DFT results

gaseous ZnF(acac) (name: (acetylacetonato)fluorozinc) was studied in binary-encounter-Bethe (BEB) theory on Hartree-Fock orbitals with an ωB97M-V threshold (remark: not checked against measurements), where its peak total electron-impact ionization cross section equals 16.0 Å² and its electron energy at the peak of the ionization cross section equals 94 eV.
gaseous TaF5(NH3) (name: amminepentafluorotantalum) was studied in binary-encounter-Bethe (BEB) theory on Hartree-Fock orbitals with an ωB97M-V threshold (remark: not checked against measurements; Hartree-Fock's electronic state may differ from DFT's), where its peak total electron-impact ionization cross section equals 10.3 Å² and its electron energy at the peak of the ionization cross section equals 118 eV.
gaseous SiH3(NEtMe) (name: (ethylmethylamino)silane) was studied in binary-encounter-Bethe (BEB) theory on Hartree-Fock orbitals with an ωB97M-V threshold (remark: not checked against measurements), where its peak total electron-impact ionization cross section equals 14.4 Å² and its electron energy at the peak of the ionization cross section equals 72 eV.
gaseous ZrCl2(NEt2) (name: dichloro(diethylamido)zirconium) was studied in binary-encounter-Bethe (BEB) theory on Hartree-Fock orbitals with an ωB97M-V threshold (remark: not checked against measurements; Hartree-Fock's electronic state may differ from DFT's), where its peak total electron-impact ionization cross section equals 22.8 Å² and its electron energy at the peak of the ionization cross section equals 74 eV.
Within binary-encounter-Bethe (BEB) theory on Hartree-Fock orbitals with an ωB97M-V threshold, gaseous Cu(OMe) (name: methoxocopper) (remark: not checked against measurements; Hartree-Fock's electronic state may differ from DFT's) is found to have a peak total electron-impact ionization cross section of 8.23 Å² and an electron energy at the peak of the ionization cross section of 98 eV.
gaseous CoCp2 (name: bis(cyclopentadienyl)cobalt) was studied in binary-encounter-Bethe (BEB) theory on Hartree-Fock orbitals with an ωB97M-V threshold (remark: not checked against measurements; its ionization threshold is unsure; Hartree-Fock's electronic state may differ from DFT's; a ground state's spin is unsure), where its peak total electron-impact ionization cross section equals 23.8 Å² and its electron energy at the peak of the ionization cross section equals 78 eV.
gaseous Al(OAc) (name: (acetato)aluminium) was studied in binary-encounter-Bethe (BEB) theory on Hartree-Fock orbitals with an ωB97M-V threshold (remark: not checked against measurements), where its peak total electron-impact ionization cross section equals 9.64 Å² and its electron energy at the peak of the ionization cross section equals 76 eV.
Within binary-encounter-Bethe (BEB) theory on Hartree-Fock orbitals with an ωB97M-V threshold, gaseous IrO3 (name: iridium trioxide) (remark: not checked against measurements; its ionization threshold is unsure; Hartree-Fock's electronic state may differ from DFT's) is found to have a peak total electron-impact ionization cross section of 7.80 Å² and an electron energy at the peak of the ionization cross section of 100 eV.
gaseous Sn(NEtMe)2 (name: bis(ethylmethylamido)tin) was studied in binary-encounter-Bethe (BEB) theory on Hartree-Fock orbitals with an ωB97M-V threshold (remark: not checked against measurements), where its peak total electron-impact ionization cross section equals 25.0 Å² and its electron energy at the peak of the ionization cross section equals 72 eV.
Within binary-encounter-Bethe (BEB) theory on Hartree-Fock orbitals with an ωB97M-V threshold, gaseous C3F8 (name: octafluoropropane) (remark: its ionization threshold is unsure) is found to have a peak total electron-impact ionization cross section of 11.0 Å².
gaseous AlCl2(NEt2) (name: dichloro(diethylamido)aluminium) was studied in binary-encounter-Bethe (BEB) theory on Hartree-Fock orbitals with an ωB97M-V threshold (remark: not checked against measurements), where its peak total electron-impact ionization cross section equals 21.0 Å² and its electron energy at the peak of the ionization cross section equals 74 eV.
Within binary-encounter-Bethe (BEB) theory on Hartree-Fock orbitals with an ωB97M-V threshold, gaseous SiMe(NCO) (name: (isocyanato)(methyl)silicon) (remark: not checked against measurements) is found to have a peak total electron-impact ionization cross section of 10.1 Å² and an electron energy at the peak of the ionization cross section of 76 eV.
gaseous HfF4(C2H4) (name: (ethylene)tetrafluorohafnium) was studied in binary-encounter-Bethe (BEB) theory on Hartree-Fock orbitals with an ωB97M-V threshold (remark: not checked against measurements; Hartree-Fock's electronic state may differ from DFT's), where its peak total electron-impact ionization cross section equals 11.2 Å² and its electron energy at the peak of the ionization cross section equals 106 eV.
Within binary-encounter-Bethe (BEB) theory on Hartree-Fock orbitals with an ωB97M-V threshold, gaseous SnCl3 (name: tin trichloride) is found to have a peak total electron-impact ionization cross section of 12.5 Å².
Within binary-encounter-Bethe (BEB) theory on Hartree-Fock orbitals with an ωB97M-V threshold, gaseous ZnEt2(OMe2) (name: (dimethyl ether)diethylzinc) (remark: not checked against measurements) is found to have a peak total electron-impact ionization cross section of 21.5 Å² and an electron energy at the peak of the ionization cross section of 78 eV.
Within binary-encounter-Bethe (BEB) theory on Hartree-Fock orbitals with an ωB97M-V threshold, gaseous Si(CF3)F (name: fluoro(trifluoromethyl)silicon) (remark: not checked against measurements) is found to have a peak total electron-impact ionization cross section of 7.76 Å² and an electron energy at the peak of the ionization cross section of 106 eV.
gaseous RhI(CO)3 (name: tricarbonyliodorhodium) was studied in binary-encounter-Bethe (BEB) theory on Hartree-Fock orbitals with an ωB97M-V threshold (remark: not checked against measurements; Hartree-Fock's electronic state may differ from DFT's), where its peak total electron-impact ionization cross section equals 17.4 Å² and its electron energy at the peak of the ionization cross section equals 78 eV.
gaseous Mg(SiH3)2 (name: bis(silyl)magnesium) was studied in binary-encounter-Bethe (BEB) theory on Hartree-Fock orbitals with an ωB97M-V threshold (remark: not checked against measurements), where its peak total electron-impact ionization cross section equals 12.9 Å² and its electron energy at the peak of the ionization cross section equals 52 eV.
gaseous Rh(EtCp)(C2H4)2 (name: (ethylcyclopentadienyl)bis(ethylene)rhodium) was studied in binary-encounter-Bethe (BEB) theory on Hartree-Fock orbitals with an ωB97M-V threshold (remark: not checked against measurements; Hartree-Fock's electronic state may differ from DFT's), where its peak total electron-impact ionization cross section equals 31.8 Å² and its electron energy at the peak of the ionization cross section equals 75 eV.
gaseous Ta(NMe2) (name: (dimethylamido)tantalum) was studied in binary-encounter-Bethe (BEB) theory on Hartree-Fock orbitals with an ωB97M-V threshold (remark: not checked against measurements; its ionization threshold is unsure; Hartree-Fock's electronic state may differ from DFT's), where its peak total electron-impact ionization cross section equals 14.1 Å² and its electron energy at the peak of the ionization cross section equals 64 eV.
Within binary-encounter-Bethe (BEB) theory on Hartree-Fock orbitals with an ωB97M-V threshold, gaseous RuCl3(OH) (name: trichloro(hydroxo)ruthenium) (remark: not checked against measurements; Hartree-Fock's electronic state may differ from DFT's) is found to have a peak total electron-impact ionization cross section of 14.6 Å² and an electron energy at the peak of the ionization cross section of 80 eV.
Within binary-encounter-Bethe (BEB) theory on Hartree-Fock orbitals with an ωB97M-V threshold, gaseous CBrI2 (name: bromodiiodomethyl radical) (remark: not checked against measurements) is found to have a peak total electron-impact ionization cross section of 15.7 Å² and an electron energy at the peak of the ionization cross section of 58 eV.
Within binary-encounter-Bethe (BEB) theory on Hartree-Fock orbitals with an ωB97M-V threshold, gaseous SiMe2(NHSiMe3) (name: dimethyl(trimethylsilylamido)silicon) (remark: not checked against measurements) is found to have a peak total electron-impact ionization cross section of 23.2 Å² and an electron energy at the peak of the ionization cross section of 70 eV.
Within binary-encounter-Bethe (BEB) theory on Hartree-Fock orbitals with an ωB97M-V threshold, gaseous SnO(OH)2 (name: dihydroxooxotin) (remark: not checked against measurements) is found to have a peak total electron-impact ionization cross section of 8.21 Å² and an electron energy at the peak of the ionization cross section of 88 eV.